Calculated properties

At the LAK on r²SCAN geometries level, an O atom (bonded to 2 In, 1 Ga and 1 Zn; to 1 In, 1 Ga and 1 Zn without the defect; 3.55 Å from the defect) at an O vacancy (charge +2; the missing O was bonded to 1 Ga and 2 Zn; nearest metals Zn at 2.0 Å, Zn at 2.0 Å, Ga at 2.6 Å, Ga at 2.9 Å and In at 3.7 Å) in a-InGaZnO4 (remark: such values missed their lab check; a learned potential made the glass; includes a lasting rearrangement of the glass) shows an electric quadrupole coupling constant C_Q of the O-17 nucleus of -1.85 MHz. According to DFT (r2SCAN), an O atom (bonded to 2 Ga and 1 Zn; 2.43 Å from the defect) at an O vacancy holding one H (charge -1; as H on metal; the missing O was bonded to 2 In, 1 Ga and 1 Zn; nearest metals In at 2.0 Å, In at 2.2 Å, Ga at 2.2 Å, Zn at 2.3 Å and Ga at 3.5 Å) in amorphous In-Ga-Zn-O (In:Ga:Zn = 1:3:2) (remark: such values missed their lab check; a learned potential made the glass; metals trap two of the electrons, and in HSE06 such forms are almost never as stable as charge +1) has an electric quadrupole coupling constant C_Q of the O-17 nucleus of 5.05 MHz and an EFG asymmetry parameter η of 0.52. According to LAK on r²SCAN geometries, an O atom (bonded to 1 In and 2 Zn; 3.04 Å from the defect) at an O vacancy holding two H (charge 0; as two H on metals; the missing O was bonded to 3 In and 1 Zn; nearest metals Zn at 2.1 Å, In at 2.2 Å, In at 2.3 Å, In at 2.5 Å and Zn at 3.1 Å) in amorphous In-Ga-Zn-O (In:Ga:Zn = 4:2:3) (remark: such values missed their lab check; a learned potential made the glass) has an electric quadrupole coupling constant C_Q of the O-17 nucleus of 4.11 MHz. According to HSE06 on r²SCAN geometries, an O atom (bonded to 1 In and 2 Ga; 3.03 Å from the defect) at an O vacancy (charge 0; the missing O was bonded to 1 In, 2 Ga and 1 Zn; nearest metals Ga at 1.6 Å, In at 1.6 Å, Zn at 1.9 Å, Ga at 3.2 Å and Ga at 3.2 Å) in amorphous In-Ga-Zn oxide (In:Ga:Zn = 1:2:1) (remark: such values missed their lab check; a learned potential made the glass; includes a lasting rearrangement of the glass) has an electric quadrupole coupling constant C_Q of the O-17 nucleus of 5.56 MHz. At the LAK on r²SCAN geometries level, an O atom (bonded to 4 Zn; 2.62 Å from the defect) at interstitial H (charge -1; as H on metal; nearest metals Zn at 1.8 Å, Zn at 1.9 Å, In at 2.1 Å, Zn at 2.9 Å and Zn at 3.0 Å) in amorphous InZnO_x (In/Zn = 1/3) (remark: such values missed their lab check; a learned potential made the glass; usually not the lowest form at this charge) shows an electric quadrupole coupling constant C_Q of the O-17 nucleus of 4.15 MHz. According to DFT (r2SCAN), an O atom (bonded to 1 In, 1 Ga and 1 Zn; to 2 In, 1 Ga and 1 Zn without the defect; 2.99 Å from the defect) at an O vacancy (charge +2; the missing O was bonded to 2 Ga and 1 Zn; nearest metals Zn at 2.1 Å, Ga at 2.3 Å, Ga at 2.8 Å, Zn at 3.1 Å and In at 3.1 Å) in amorphous In-Ga-Zn-O (In:Ga:Zn = 2:1:2) (remark: such values missed their lab check; a learned potential made the glass) has an electric quadrupole coupling constant C_Q of the O-17 nucleus of -3.57 MHz and an EFG asymmetry parameter η of 0.73. According to r²SCAN with semicore states, an O atom (bonded to 3 In and 1 Ga at 1.85 to 2.43 Å) in amorphous In-Ga-Zn oxide (In:Ga:Zn = 3:1:1) (defect-free, quenched sample 1) (remark: such values missed their lab check; a learned potential made the glass) has an electric quadrupole coupling constant C_Q of the O-17 nucleus of 2.99 MHz. At the r²SCAN with semicore states level, an O atom (bonded to 1 In, 1 Ga and 1 Zn at 1.89 to 2.10 Å) (the lower in coupling of 2 such) in amorphous In-Ga-Zn oxide (In:Ga:Zn = 3:1:2) (defect-free, quenched sample 5) (remark: such values missed their lab check; a learned potential made the glass) shows an electric quadrupole coupling constant C_Q of the O-17 nucleus of -4.24 MHz. At the LAK on r²SCAN geometries level, an O atom (bonded to 1 Ga and 2 Zn; 2.95 Å from the defect) at an O vacancy (charge 0; the missing O was bonded to 1 Ga and 3 Zn; nearest metals Ga at 1.6 Å, Zn at 1.6 Å, Zn at 1.9 Å, Zn at 2.5 Å and Zn at 3.3 Å) in amorphous In-Ga-Zn-O (In:Ga:Zn = 1:3:6) (remark: such values missed their lab check; a learned potential made the glass) shows an electric quadrupole coupling constant C_Q of the O-17 nucleus of 3.63 MHz. At the DFT (r2SCAN) level, an O atom (bonded to 1 Ga and 2 Zn; 3.87 Å from the defect) at interstitial H (charge -1; as a hydroxyl; nearest metals Zn at 2.2 Å, Ga at 2.3 Å, Zn at 2.5 Å, Zn at 2.6 Å and Zn at 2.7 Å) in amorphous GaZnO_x (Ga/Zn = 1/5) (remark: such values missed their lab check; a learned potential made the glass; metals trap two of the electrons, and in HSE06 such forms are almost never as stable as charge +1; includes a lasting rearrangement of the glass) shows an electric quadrupole coupling constant C_Q of the O-17 nucleus of 3.82 MHz and an EFG asymmetry parameter η of 0.70. According to HSE06 on r²SCAN geometries, an O atom (bonded to 4 In; 3.63 Å from the defect) at interstitial H (charge -1; as a hydroxyl; nearest metals In at 2.7 Å, In at 2.9 Å, In at 2.9 Å, In at 3.0 Å and In at 3.2 Å) in a-In2O3 (remark: such values missed their lab check; a learned potential made the glass; the structure isn't a minimum in HSE06; it may ionize in a larger cell; metals trap two of the electrons, and in HSE06 such forms are almost never as stable as charge +1; includes a lasting rearrangement of the glass) has an electric quadrupole coupling constant C_Q of the O-17 nucleus of -3.37 MHz. According to LAK on r²SCAN geometries, an O atom (bonded to 2 In and 1 Ga; 3.20 Å from the defect) at interstitial H (charge -1; as H on metal; nearest metals In at 1.9 Å, In at 2.0 Å, Ga at 2.8 Å, In at 3.0 Å and In at 3.1 Å) in amorphous In-Ga-Zn-O (In:Ga:Zn = 4:1:1) (remark: such values missed their lab check; a learned potential made the glass; usually not the lowest form at this charge) has an electric quadrupole coupling constant C_Q of the O-17 nucleus of 4.86 MHz. According to r²SCAN with semicore states, an O atom (bonded to 2 In and 2 Zn at 1.88 to 2.17 Å) in amorphous In-Ga-Zn-O (In:Ga:Zn = 1:1:2) (pristine, quenched model 3) (remark: such values missed their lab check; a learned potential made the glass) has an electric quadrupole coupling constant C_Q of the O-17 nucleus of -2.16 MHz. At the LAK on r²SCAN geometries level, an O atom (bonded to 1 In, 1 Ga and 1 Zn; 3.46 Å from the defect) at interstitial H (charge -1; as H on metal; nearest metals In at 2.0 Å, In at 2.0 Å, In at 2.5 Å, In at 3.0 Å and Zn at 3.1 Å) in amorphous In-Ga-Zn-O (In:Ga:Zn = 10:1:1) (remark: such values missed their lab check; a learned potential made the glass; usually not the lowest form at this charge) shows an electric quadrupole coupling constant C_Q of the O-17 nucleus of 5.29 MHz. According to DFT (r2SCAN), an O atom (bonded to 4 In; 3.91 Å from the defect) at interstitial H (charge +1; as a hydroxyl; nearest metals Zn at 2.3 Å, Zn at 2.5 Å, In at 2.6 Å, Zn at 2.9 Å and In at 2.9 Å) in amorphous InZnO_x (In/Zn = 1/1) (remark: such values missed their lab check; a learned potential made the glass) has an electric quadrupole coupling constant C_Q of the O-17 nucleus of -1.99 MHz and an EFG asymmetry parameter η of 0.82. According to HSE06 on r²SCAN geometries, an O atom (bonded to 2 In and 2 Zn; 3.36 Å from the defect) at interstitial H (charge +1; as a hydroxyl; nearest metals Ga at 2.5 Å, Zn at 2.6 Å, In at 2.8 Å, In at 2.8 Å and In at 3.0 Å) in amorphous In-Ga-Zn-O (In:Ga:Zn = 2:2:1) (remark: such values missed their lab check; a learned potential made the glass) has an electric quadrupole coupling constant C_Q of the O-17 nucleus of 3.55 MHz. According to LAK on r²SCAN geometries, an O atom (bonded to 2 In and 1 Zn at 1.91 to 2.12 Å) in amorphous In-Ga-Zn-O (In:Ga:Zn = 3:2:1) (pristine, quenched model 1) (remark: such values missed their lab check; a learned potential made the glass) has an electric quadrupole coupling constant C_Q of the O-17 nucleus of 4.34 MHz. At the LAK on r²SCAN geometries level, an O atom (neighbours Zn at 1.94 Å (which has 3 O), In at 2.09 Å (6 O), In at 2.16 Å (6 O); 3.1 Å from the defect) at an O vacancy (charge 0; the missing O was bonded to 1 In, 1 Ga and 1 Zn; nearest metals Zn at 1.5 Å, Ga at 1.7 Å, In at 2.7 Å, Zn at 3.2 Å and Zn at 3.4 Å) in amorphous In-Ga-Zn oxide (In:Ga:Zn = 5:1:6) (remark: such values missed their lab check; a learned potential made the glass; it may ionize in a larger cell) shows an electric quadrupole coupling constant C_Q of the O-17 nucleus of 3.67 MHz and an EFG asymmetry parameter η of 0.51. According to HSE06 on r²SCAN geometries, an O atom (bonded to 2 Ga and 1 Zn; 3.62 Å from the defect) at interstitial H (charge +1; as a hydroxyl; nearest metals Zn at 2.4 Å, Ga at 2.5 Å, In at 2.7 Å, Zn at 2.8 Å and Ga at 3.1 Å) in amorphous In-Ga-Zn oxide (In:Ga:Zn = 2:1:1) (remark: such values missed their lab check; a learned potential made the glass) has an electric quadrupole coupling constant C_Q of the O-17 nucleus of 4.89 MHz. At the LAK on r²SCAN geometries level, an O atom (bonded to 3 In; 1.85 Å from the defect) at interstitial H (charge +1; as a hydroxyl; nearest metals In at 2.6 Å, Zn at 2.6 Å, In at 2.7 Å, In at 3.1 Å and In at 3.2 Å) in amorphous InZnO_x (In/Zn = 2/1) (remark: such values missed their lab check; a learned potential made the glass; includes a lasting rearrangement of the glass) shows an electric quadrupole coupling constant C_Q of the O-17 nucleus of 3.80 MHz. According to DFT (r2SCAN), an O atom (bonded to 3 Ga at 1.87 to 1.89 Å) in a-Ga2O3 (pristine, quenched model 1) (remark: such values missed their lab check; a learned potential made the glass) has an electric quadrupole coupling constant C_Q of the O-17 nucleus of 6.38 MHz and an EFG asymmetry parameter η of 0.34. According to DFT (r2SCAN), an O atom (bonded to 2 In and 2 Zn at 1.97 to 2.25 Å) in amorphous In-Zn oxide (In:Zn = 1:5) (defect-free, quenched sample 2) (remark: such values missed their lab check; a learned potential made the glass) has an electric quadrupole coupling constant C_Q of the O-17 nucleus of 1.62 MHz and an EFG asymmetry parameter η of 0.43. At the LAK on r²SCAN geometries level, an O atom (bonded to 3 Ga at 1.84 to 1.87 Å) in amorphous GaZnO_x (Ga/Zn = 2/1) (pristine, quenched model 1) (remark: such values missed their lab check; a learned potential made the glass) shows an electric quadrupole coupling constant C_Q of the O-17 nucleus of 5.53 MHz.